DFT results

- bcc W(110) / one sheet of graphene / fcc Cu(111) junction, bottom first, surface-cell ratio 7:9:9, strained no more than 2.6%, each crystal rotated 6° then 0° from the previous one measured between close-packed rows, zigzag rows of the sheet: r²SCAN+rVV10 (remark: the same calculation in r2SCAN missed its lab check; an idealized interface) work of adhesion (between the lower W and the graphene) 1.32 J/m², work of adhesion (between the graphene and the upper Cu) 0.81 J/m²
- bcc-Mo(110)/IrAl(110) (CsCl structure) heterointerface, ordered bottom → top, 4:2 lateral supercell, strained ≤2.6%, close-packed directions in parallel: GGA-PBEsol (remark: the same calculation in r2SCAN missed its lab check; an idealized interface) W$_{ad}$ (IrAl on Mo) 5.03 J m⁻²
- bcc Mo(110) / Si-terminated fluorite NiSi2(111) junction, lower crystal first, 15:8 ratio of surface cells, max. strain 1.7%, 5° between close-packed directions of adjacent crystals: RPBE (remark: the same calculation in r2SCAN missed its lab check; an idealized interface) W$_{ad}$ (NiSi$_{2}$ on Mo) 2.70 J m⁻²
- CsCl-type NiAl(110) / C54 TiSi2(001) junction, lowermost crystal listed first, lattice-matched at 8:5 surface cells with up to 1.9% strain, close-packed rows rotated in plane by 24° from the preceding crystal's, axes a, b, c in order of increasing length: RPBE (remark: the same calculation in r2SCAN missed its lab check; an idealized interface) work of adhesion between NiAl (bottom) and TiSi$_{2}$ (top) 2.25 J m⁻²
- the bcc Mo(110) / Sc-terminated CrB-type ScSi(010) junction, listed from the bottom up, matched at 12:6 surface cells, strained by up to 1.7%, close-packed rows parallel: r²SCAN (remark: this method missed its lab check; an idealized interface) W$_{ad}$ (ScSi on Mo) 2.56 J m⁻²
- coincidence interface of Cu(111) with two sheets of graphene, supercell with 12:13 surface unit cells, rotation angle 16.1°, in-plane strains in graphene of -1.5% and -1.5%: RPBE+D4 (remark: the same calculation in r2SCAN missed its lab check; an idealized interface) work of adhesion (W$_{adh}$) 0.70 J m⁻²
- Ir(111) under a methylated silica monolayer that faces it with 2 methyl groups and 2 hydroxyl groups per Si8O12 cell, model low-k dielectric: r²SCAN+rVV10 (remark: not checked against measurements; an idealized interface) work of adhesion (W$_{adh}$) 0.302 J m⁻²
- CsCl-type IrAl(110) / 4 atomic planes of bcc Ta(110) / CsCl-type IrAl(110) junction, stack listed bottom to top, 4:6:4 surface unit cells, maximum strain 3.1%, twist between close-packed rows of successive crystals 16° then 16°: RPBE (remark: the same calculation in r2SCAN missed its lab check; an idealized interface) ideal work of adhesion between the tantalum layer and the IrAl above it 3.61 J m⁻²